Calculated properties

r²SCAN run on an O vacancy near the interface of GeO2 on Ge(001), 2.5 Å into the amorphous GeO2 from interface 2, at a site bonded to 2 Ge (remark: one site in one model; one charge is only metastable; the same calculation in HSE06 missed its lab check) finished: Fermi energy relative to the Ge VBM at which charge states 0 and -1 are equally stable = 0.85 eV